Computed values

With the Bethe-Salpeter equation (on r2SCAN's bands), we obtain for InBrF2 (C2/m) a binding energy of the lowest singlet exciton by the Bethe-Salpeter equation of 0.916 eV, a height of the lowest singlet exciton above the lowest triplet of 277.5 meV, a best-polarised oscillator strength of the first bright exciton of 1.06 per nm³, a total oscillator strength of the first bright exciton of 0.35 per nm³, a separation of the lowest singlet from the first that isn't dark of 110 meV and a height of the first bright exciton above the lowest singlet of 110 meV.

Calculations on CaGe4O9 (C2) with the Bethe-Salpeter equation (on r2SCAN's bands) yield a binding energy of the lowest singlet exciton by the Bethe-Salpeter equation of 0.490 eV, a best-polarised oscillator strength of the first bright exciton of 1.8 per nm³, a total oscillator strength of the first bright exciton of 0.60 per nm³, a separation of the lowest singlet from the first that isn't dark of 0.000 meV and a height of the first bright exciton above the lowest singlet of 0.000 meV.

With the Bethe-Salpeter equation (on r2SCAN's bands), we obtain for Sr12Al14O33 (I-4) a binding energy of the lowest singlet exciton by the Bethe-Salpeter equation of 0.627 eV, a height of the lowest singlet exciton above the lowest triplet of 21.4 meV and a separation of the lowest singlet from the first that isn't dark of 0.000 meV.

With the Bethe-Salpeter equation (on r2SCAN's bands), we obtain for NdHBr2 (P6_3/mmc) a binding energy of the lowest singlet exciton by the Bethe-Salpeter equation of 0.579 eV, a height of the lowest singlet exciton above the lowest triplet of 168.7 meV, a best-polarised oscillator strength of the first bright exciton of 9.3 per nm³, a total oscillator strength of the first bright exciton of 6.19 per nm³, a separation of the lowest singlet from the first that isn't dark of 16 meV and a height of the first bright exciton above the lowest singlet of 16 meV.

Calculations on CsDyBeTe3 (Cmcm) with the Bethe-Salpeter equation (on r2SCAN's bands) yield a binding energy of the lowest singlet exciton by the Bethe-Salpeter equation of 0.284 eV, a height of the lowest singlet exciton above the lowest triplet of 51.1 meV, a best-polarised oscillator strength of the first bright exciton of 1.21 per nm³, a total oscillator strength of the first bright exciton of 0.40 per nm³, a separation of the lowest singlet from the first that isn't dark of 0.000 meV and a height of the first bright exciton above the lowest singlet of 0.000 meV.

With the Bethe-Salpeter equation (on r2SCAN's bands), we obtain for KNO3 phase IV (Pnma) a binding energy of the lowest singlet exciton by the Bethe-Salpeter equation of 4.295 eV, a height of the lowest singlet exciton above the lowest triplet of 413.8 meV, a separation of the lowest singlet from the first that isn't dark of 3307 meV and a height of the first bright exciton above the lowest singlet of 3448 meV.

With the Bethe-Salpeter equation (on r2SCAN's bands), we obtain for HfGe2O6 (C2/c) a binding energy of the lowest singlet exciton by the Bethe-Salpeter equation of 0.884 eV, a height of the lowest singlet exciton above the lowest triplet of 334.2 meV, a best-polarised oscillator strength of the first bright exciton of 2.2 per nm³, a total oscillator strength of the first bright exciton of 0.73 per nm³, a separation of the lowest singlet from the first that isn't dark of 0.000 meV and a height of the first bright exciton above the lowest singlet of 386 meV.

With the Bethe-Salpeter equation (on r2SCAN's bands), we obtain for Rb2TiTeO6 (Fm-3m) a binding energy of the lowest singlet exciton by the Bethe-Salpeter equation of 0.199 eV, a separation of the lowest singlet from the first that isn't dark of 199 meV and a height of the lowest singlet exciton above the lowest triplet of 21.2 meV.

Calculations on TiSnO4 (I4_1md) (gap: G0W0) with the Bethe-Salpeter equation (on r2SCAN's bands) yield a binding energy of the lowest singlet exciton by the Bethe-Salpeter equation of 0.400 eV, a separation of the lowest singlet from the first that isn't dark of 278 meV and a height of the lowest singlet exciton above the lowest triplet of 9.3 meV.

Calculations on TiGeO4 (Cmmm) with the Bethe-Salpeter equation (on r2SCAN's bands) yield a binding energy of the lowest singlet exciton by the Bethe-Salpeter equation of 0.282 eV, a height of the lowest singlet exciton above the lowest triplet of 10.8 meV and a separation of the lowest singlet from the first that isn't dark of 219 meV.

Calculations on Tb(SH)S (P21/m) with the Bethe-Salpeter equation (on r2SCAN's bands) yield a binding energy of the lowest singlet exciton by the Bethe-Salpeter equation of 0.212 eV, a height of the lowest singlet exciton above the lowest triplet of 5.9 meV and a separation of the lowest singlet from the first that isn't dark of 184 meV.

With the Bethe-Salpeter equation (on r2SCAN's bands), we obtain for CaBi2Ta2O9 (I4/mmm) a binding energy of the lowest singlet exciton by the Bethe-Salpeter equation of 0.244 eV, a height of the lowest singlet exciton above the lowest triplet of 2.6 meV and a separation of the lowest singlet from the first that isn't dark of 236 meV.

With the Bethe-Salpeter equation (on r2SCAN's bands), we obtain for Sc11Nb3O24 (P1) a binding energy of the lowest singlet exciton by the Bethe-Salpeter equation of 0.795 eV, a height of the lowest singlet exciton above the lowest triplet of 84.1 meV, a best-polarised oscillator strength of the first bright exciton of 0.64 per nm³, a total oscillator strength of the first bright exciton of 0.21 per nm³, a separation of the lowest singlet from the first that isn't dark of 0.000 meV and a height of the first bright exciton above the lowest singlet of 164 meV.

With the Bethe-Salpeter equation (on r2SCAN's bands), we obtain for Mg2PtO4 (Imma) a binding energy of the lowest singlet exciton by the Bethe-Salpeter equation of 0.845 eV, a height of the lowest singlet exciton above the lowest triplet of 463.8 meV and a separation of the lowest singlet from the first that isn't dark of 671 meV.

With the Bethe-Salpeter equation (on r2SCAN's bands), we obtain for Ba2Mg3H10 (C2/m) a binding energy of the lowest singlet exciton by the Bethe-Salpeter equation of 0.554 eV, a height of the lowest singlet exciton above the lowest triplet of 178.0 meV, a best-polarised oscillator strength of the first bright exciton of 2.3 per nm³, a total oscillator strength of the first bright exciton of 0.78 per nm³, a separation of the lowest singlet from the first that isn't dark of 0.000 meV and a height of the first bright exciton above the lowest singlet of 0.000 meV.

With the Bethe-Salpeter equation (on r2SCAN's bands), we obtain for Ca3MgSe4 (P4/mmm) a binding energy of the lowest singlet exciton by the Bethe-Salpeter equation of 0.156 eV and a separation of the lowest singlet from the first that isn't dark of 0.000 meV.

Calculations on tetragonal PbTiO3 (P4mm) (gap: HSE06) with the Bethe-Salpeter equation (on r2SCAN's bands) yield a binding energy of the lowest singlet exciton by the Bethe-Salpeter equation of 0.333 eV, a height of the first bright exciton above the lowest singlet of 113 meV, a separation of the lowest singlet from the first that isn't dark of 113 meV, a total oscillator strength of the first bright exciton of 3.15 per nm³, a best-polarised oscillator strength of the first bright exciton of 4.7 per nm³ and a height of the lowest singlet exciton above the lowest triplet of 7.5 meV.

Calculations on Dy2ZnS4 (Pnma) with the Bethe-Salpeter equation (on r2SCAN's bands) yield a binding energy of the lowest singlet exciton by the Bethe-Salpeter equation of 0.174 eV and a separation of the lowest singlet from the first that isn't dark of 0.000 meV.

Calculations on CaCe(PO4)2 (I-4m2) with the Bethe-Salpeter equation (on r2SCAN's bands) yield a binding energy of the lowest singlet exciton by the Bethe-Salpeter equation of 1.147 eV, a height of the lowest singlet exciton above the lowest triplet of 162.0 meV, a best-polarised oscillator strength of the first bright exciton of 0.5 per nm³, a total oscillator strength of the first bright exciton of 0.17 per nm³, a separation of the lowest singlet from the first that isn't dark of 0.000 meV and a height of the first bright exciton above the lowest singlet of 0.000 meV.

Calculations on Cs2InH5 (P4/mmm) with the Bethe-Salpeter equation (on r2SCAN's bands) yield a binding energy of the lowest singlet exciton by the Bethe-Salpeter equation of 0.565 eV, a height of the lowest singlet exciton above the lowest triplet of 350.4 meV and a separation of the lowest singlet from the first that isn't dark of 322 meV.

With the Bethe-Salpeter equation (on r2SCAN's bands), we obtain for Sr2Sb2O7 (Imma) (gap: G0W0) a binding energy of the lowest singlet exciton by the Bethe-Salpeter equation of 0.406 eV, a height of the first bright exciton above the lowest singlet of 269 meV, a separation of the lowest singlet from the first that isn't dark of 145 meV and a height of the lowest singlet exciton above the lowest triplet of 87.0 meV.

With the Bethe-Salpeter equation (on r2SCAN's bands), we obtain for BaSr3Ti4O12 (P4/mmm) a binding energy of the lowest singlet exciton by the Bethe-Salpeter equation of 0.287 eV and a height of the lowest singlet exciton above the lowest triplet of 2.7 meV.

Calculations on K2AuBi (Cmcm) (gap: HSE06) with the Bethe-Salpeter equation (on r2SCAN's bands) yield a binding energy of the lowest singlet exciton by the Bethe-Salpeter equation of 0.113 eV and a separation of the lowest singlet from the first that isn't dark of 0.000 meV.

Calculations on Sn2Ge2O7 (P-1) with the Bethe-Salpeter equation (on r2SCAN's bands) yield a binding energy of the lowest singlet exciton by the Bethe-Salpeter equation of 0.494 eV, a height of the lowest singlet exciton above the lowest triplet of 150.8 meV, a best-polarised oscillator strength of the first bright exciton of 0.5 per nm³, a total oscillator strength of the first bright exciton of 0.16 per nm³, a separation of the lowest singlet from the first that isn't dark of 0.000 meV and a height of the first bright exciton above the lowest singlet of 170 meV.

With the Bethe-Salpeter equation (on r2SCAN's bands), we obtain for NaInCl4 (C2/m) (gap: G0W0) a binding energy of the lowest singlet exciton by the Bethe-Salpeter equation of 1.162 eV, a height of the first bright exciton above the lowest singlet of 52 meV, a separation of the lowest singlet from the first that isn't dark of 52 meV, a total oscillator strength of the first bright exciton of 0.60 per nm³, a best-polarised oscillator strength of the first bright exciton of 1.8 per nm³ and a height of the lowest singlet exciton above the lowest triplet of 309.1 meV.

With the Bethe-Salpeter equation (on r2SCAN's bands), we obtain for Er3CuGeS7 (P6_3) a binding energy of the lowest singlet exciton by the Bethe-Salpeter equation of 0.109 eV and a separation of the lowest singlet from the first that isn't dark of 109 meV.

Calculations on BaSbF5 (Pbcm) with the Bethe-Salpeter equation (on r2SCAN's bands) yield a binding energy of the lowest singlet exciton by the Bethe-Salpeter equation of 1.365 eV, a height of the lowest singlet exciton above the lowest triplet of 1429.8 meV, a separation of the lowest singlet from the first that isn't dark of 0.000 meV and a height of the first bright exciton above the lowest singlet of 0.000 meV.

Calculations on YSc3O6 (Ia-3) (gap: G0W0) with the Bethe-Salpeter equation (on r2SCAN's bands) yield a binding energy of the lowest singlet exciton by the Bethe-Salpeter equation of 0.577 eV, a separation of the lowest singlet from the first that isn't dark of 201 meV and a height of the lowest singlet exciton above the lowest triplet of 29.3 meV.

With the Bethe-Salpeter equation (on r2SCAN's bands), we obtain for Al2MoO6 (P42/mnm) (gap: G0W0) a binding energy of the lowest singlet exciton by the Bethe-Salpeter equation of 0.518 eV, a separation of the lowest singlet from the first that isn't dark of 518 meV and a height of the lowest singlet exciton above the lowest triplet of 35.5 meV.

Calculations on Cs4MgF6 (R-3c) with the Bethe-Salpeter equation (on r2SCAN's bands) yield a binding energy of the lowest singlet exciton by the Bethe-Salpeter equation of 1.132 eV, a height of the lowest singlet exciton above the lowest triplet of 91.4 meV, a separation of the lowest singlet from the first that isn't dark of 0.000 meV and a height of the first bright exciton above the lowest singlet of 0.000 meV.

Calculations on Al2C4As2N2H16S7 (C2/c) with the Bethe-Salpeter equation (on r2SCAN's bands) yield a binding energy of the lowest singlet exciton by the Bethe-Salpeter equation of 0.948 eV, a height of the first bright exciton above the lowest singlet of 221 meV, a separation of the lowest singlet from the first that isn't dark of 15 meV, a total oscillator strength of the first bright exciton of 0.09 per nm³, a best-polarised oscillator strength of the first bright exciton of 0.3 per nm³ and a height of the lowest singlet exciton above the lowest triplet of 395.6 meV.

Calculations on RbSmSe4 (P4/nbm) with the Bethe-Salpeter equation (on r2SCAN's bands) yield a binding energy of the lowest singlet exciton by the Bethe-Salpeter equation of 0.206 eV and a separation of the lowest singlet from the first that isn't dark of 11 meV.